Computed values

formula	case	functional	remark	mean adsorption energy per adsorbed O atom with respect to gaseous H2O minus H2, negative = exothermic [eV]
O-atom adlayer on ZrSi2(021) (Si-terminated)	axes c < a < b, 4.9 O atoms/nm²	RPBE on rescaled rev-vdW-DF2 geometries	the same calculation in rev-vdW-DF2 missed its lab check on pure metals	-0.94